First-principles data

- CsMnBiCl₆ in P312, neutral V_Cl, 27-atom supercell: DFT-HSE06 (remark: doubtful: the run may have ended in a false, metastable or unconverged electronic or spin state) theoretical largest gap near EF 1.877 eV, theoretical energy separation between the highest filled and lowest empty states 1.877 eV, net μ_spin per cell 16 μB
- Ag₅Cu₄ in Fmmm: DFT-HSE06 (remark: doubtful: it includes the strain energy of another functional's geometry) formation enthalpy 0.04 eV atom⁻¹
- Nb₂PtGa₃ in P6₃/mmc: PET-MAD-S 1.6 (machine-learned potential) Hill shear modulus 79.32 GPa, isotropic Young's modulus in the Voigt–Reuss–Hill (VRH) scheme 205.1 GPa, c11 262.3 GPa, c12 99.81 GPa, c13 103.9 GPa, c33 362.5 GPa
- Rb₂ZnAsH in P2₁/m, Al_Zn, 1/6 substitution: DFT-PBEsol net μ_spin per cell 1 μB, highest spin magnetic moment among all atomic sites 0.045 μB
- RuCo2Al in Fm-3m, (110) surface, 4.1 Å film: DFT-PBEsol net magnetization 0.70 μB per atom
- (001)-oriented Au₅In₂ surface in C2/c, 15.0 Å thick layer: HISS (remark: doubtful: it includes the strain energy of another functional's geometry) E_surf 0.96 J/m2
- V₂MoRu₃ in P4/mmm, neutral vanadium-on-Ru antisite defect (14-fold site), 24-atom cell, μi = μi(pure element): DFT-r2SCAN E_f -0.64 eV
- MgGa3 in Pm-3m, (111) surface, 4.8 Å film: DFT-HSE06 vacuum work function 3.89 eV
- BaMg₂Ag₄Zn in R3̄m, neutral V_Ag (4-fold site), 32-atom supercell: DFT-r2SCAN average outward displacement of the defect's nearest neighbors -0.165 Å, largest displacement of a host atom 0.469 Å
- A15 trichromium silicide: HSEsol near-Fermi-level density of states (DOS, window half-width ≈ 0.4 eV) 0.487 states/eV per atom
- Ca₂Ru₂O₇ in Imma, neutral Caᵢ, 44-atom supercell: r2SCAN+D3(BJ)-ATM near-Fermi-level density of states (DOS, window half-width ≈ 0.4 eV) 0.219 states/eV per atom, spin polarization near the Fermi level -44.10 %, net μ_spin per cell 16 μB, highest spin magnetic moment among all atomic sites 1.679 μB
- Ti3MoC3N in R3m, (11-20) surface, 7.6 Å film: DFT (LDA) vacuum work function 4.09 eV